1. WAl2 [Cmcm]: DFT-PBEsol formation energy per atom -0.10 eV per atom
2. Cd3Be3Se5Te [P3m1]: PET-MAD-S 1.6 (machine-learned potential) formation energy per atom -0.69 eV per atom
3. BaCaLi2Zn2 [P-3m1]: DFT-HSE06 formation energy per atom -0.09 eV per atom
4. Sr2Ca2AsS2Cl [Imm2]: WC formation energy per atom -2.08 eV per atom
5. GeTiO4 [Cc]: WC (remark: doubtful: it includes the strain energy of another functional's geometry) formation energy per atom -2.29 eV per atom
6. In2BN2As [P3m1]: DFT-PBEsol formation energy per atom 0.15 eV per atom
7. LaCoAl [C2/m]: LAK (remark: doubtful: it includes the strain energy of another functional's geometry) formation energy per atom -0.19 eV per atom
8. TaAg2In [P4mm]: SCAN formation energy per atom 0.12 eV per atom